Simulation summary

Within BLYP, Sn2Au (space group C2/c, No. 15) is found to have a density of states within about 0.4 eV of the Fermi energy of 0.439 states/eV per atom.
WNbSi3C5 (space group P3m1, No. 156) was studied in optB86b-vdW, where its density of states within about 0.4 eV of the Fermi energy equals 0.305 states/eV per atom.
Lead substituting for tin in SnAuAs (space group P3m1, No. 156) (1/9 substitution) was studied in hybrid DFT (HSE06), where its density of states within about 0.4 eV of the Fermi energy equals 0.420 states/eV per atom.
Within BEEF-vdW, MoIrCo2 (space group P4/mmm) is found to have a density of states within about 0.4 eV of the Fermi energy of 0.975 states/eV per atom, a spin polarization near the Fermi level of 2.62 % and a maximum atom-resolved spin moment of 0.462 μ_B.
B11 TiAu (space group P4/nmm) was studied in N12, where its density of states within about 0.4 eV of the Fermi energy equals 0.641 states/eV per atom.
Lead substituting for silicon in Al2ScSi (space group I-4m2, No. 119) (with 11.1% lead) was studied in DFT (r2SCAN), where its density of states within about 0.4 eV of the Fermi energy equals 0.343 states/eV per atom.
A neutral ruthenium monovacancy (14-fold site) in Ru5Si3 (space group P63/mcm, No. 193) (calculated in a cell of 32 atoms) was studied in DFT (PBEsol), where its density of states within about 0.4 eV of the Fermi energy equals 0.690 states/eV per atom.
AuNi2Ta (space group Fmmm, No. 69) was studied in hybrid DFT (HSE06), where its density of states within about 0.4 eV of the Fermi energy equals 0.489 states/eV per atom, its G_H equals 72.85 GPa, its modulus of elasticity (Hill average) equals 197.4 GPa, its VRH Poisson's ratio equals 0.355, its speed of sound (longitudinal, polycrystalline) equals 4.639 km s⁻¹ and its aggregate shear-wave velocity V_S equals 2.201 km s⁻¹.
A neutral platinum monovacancy (site 1 of 5) in BiPt12Mg3 (space group P4/mmm, No. 123) (calculated in a cell of 32 atoms) was studied in hybrid DFT (HSE06), where its density of states within about 0.4 eV of the Fermi energy equals 0.545 states/eV per atom.
A neutral silicon antisite on the molybdenum site (next to 9 Ge and 1 Si) in ordered W0.25Mo0.75Ge1.25Si0.75 (space group P4mm, No. 99) (calculated in a cell of 48 atoms) was studied in DFT (PBEsol), where its density of states within about 0.4 eV of the Fermi energy equals 0.255 states/eV per atom.
Sodium substituting for calcium in FeCaPN (space group P4/nmm, No. 129) (1/8 substitution) was studied in EV93, where its density of states within about 0.4 eV of the Fermi energy equals 0.334 states/eV per atom.
Zn6RuFe (space group Cmcm, No. 63) was studied in hybrid DFT (HSE06) (remark: not the ground state), where its density of states within about 0.4 eV of the Fermi energy equals 0.175 states/eV per atom, its spin polarization near the Fermi level equals -8.58 % and its maximum atom-resolved spin moment equals 2.600 μ_B.
Within DFT (LDA), CoTe (space group P4/nmm) is found to have a density of states within about 0.4 eV of the Fermi energy of 0.992 states/eV per atom.
Within DFT (LDA), cadmium substituting for palladium in merenskyite (PdTe2) (with 5.56% cadmium) is found to have a density of states within about 0.4 eV of the Fermi energy of 0.512 states/eV per atom.
Pt substituting for Au (next to 4 Al, 1 Au and 5 Mn) in Mn2Au3Al (space group P4mm) (1 in 12) was studied in optB88-vdW, where its density of states within about 0.4 eV of the Fermi energy equals 0.570 states/eV per atom, its spin polarization near the Fermi level equals -43.73 %, its total magnetization of the cell equals 32.32 μ_B and its maximum atom-resolved spin moment equals 3.847 μ_B.
Tin substituting for arsenic in AuLaAs (space group P63/mmc, No. 194) (1/8 substitution) was studied in DFT (LDA), where its density of states within about 0.4 eV of the Fermi energy equals 0.667 states/eV per atom.